Calculated properties

magnesium silver gallium sulfide (Mg2AgGaS4) (#121), (1 0 0) surface plane, 5.7 Å thick layer by LDA -> electron affinity 4.46 eV
(0 1 0)-oriented intermetallic Ba2ZnSn surface (#11), 12.0 Å thick layer by r2SCAN -> electron affinity 2.47 eV
potassium bromide (KBr3) (#2), (0 0 1) surface plane, 7.0 Å thick layer by r2SCAN -> electron affinity 3.89 eV
(1 0 0)-oriented ZnAlNO surface (#29), 8.2 Å thick layer by OFR2 -> electron affinity 3.62 eV
hafnium oxide (HfO2) (#12), (1 0 0) surface plane, 7.7 Å thick layer by LDA -> electron affinity 3.21 eV [experiment: HfO2 (phase not stated): electron affinity = 2.5 eV]
HgI2, neutral Hg vacancy in a sheet, 24-atom cell by LDA (remark: doubtful) -> electron affinity 4.91 eV
BaPdO3 (P63mc), (11-20) surface, 5.7 Å film by vdW-DF-cx -> electron affinity 2.81 eV
ZrPt4S5Se5 (Cm), sheet, 1 layer by rVV10 (remark: doubtful) -> electron affinity 5.04 eV
indium tin sulfide (In2SnS) (#122), (1 1 0) surface plane, 4.4 Å thick layer by r²SCAN+D3(BJ)-ATM -> electron affinity 3.58 eV
(0 1 0)-oriented Mg2Cd3S2Se3 surface (#8), 8.4 Å thick layer by HSE06 -> electron affinity 3.67 eV
Cs2LiIrBr6 (P-3m1), (11-20) surface, 14.9 Å film by PBEsol -> electron affinity 3.68 eV
(1 0 0)-oriented AgPSe surface (#62), 12.3 Å thick layer by HISS+SOC (remark: doubtful) -> electron affinity 4.52 eV
rubidium sodium phosphide (Rb2NaP) (#194), (10-10) surface plane, 9.1 Å thick layer by r²SCAN+SOC -> electron affinity 1.99 eV
ZnPS3, neutral S vacancy (VS) (site 2 of 3) in a sheet, 30-site supercell by HSE06 (remark: doubtful) -> electron affinity 3.44 eV
magnesium carbide (Mg2C3) (#12), (0 1 0) surface plane, 9.3 Å thick layer by HSE06 -> electron affinity 2.13 eV
Ca2CdAsSb (Cmc21), (100) surface, 8.8 Å film by HSE06 -> electron affinity 2.85 eV
gallium bromide (GaBr2), film, in (001) orientation,, ~10 Å thick, outermost Br replaced by I by HSEsol -> electron affinity 3.42 eV
Hf2PtSe4Te2, neutral Te vacancy (VTe) (next to 3 Hf) in a sheet, 27-site supercell by HSE06 (remark: doubtful) -> electron affinity 4.76 eV
CuC3NH4I, neutral N-on-C antisite defect (NC) (next to 1 H) in a sheet, 40-site supercell by r2SCAN (remark: doubtful) -> electron affinity 3.30 eV
(11-20)-oriented CdSnAsSb surface (#160), 8.9 Å thick layer by PBEsol -> electron affinity 4.43 eV
PtSe2Br2, neutral Br vacancy in a sheet, 20-atom cell by PBEsol (remark: doubtful) -> electron affinity 5.80 eV
(1 0 0)-oriented Cs2MnF2Cl4 surface (#139), 10.3 Å thick layer by r2SCAN -> electron affinity 5.80 eV
hafnium telluride (HfTe5) (#8), 2D form, 1-layer by r²SCAN+D3(BJ) -> electron affinity 4.34 eV
(1 0 0)-oriented HfSbTe surface (#71), 3.8 Å thick layer by PBEsol -> electron affinity 4.07 eV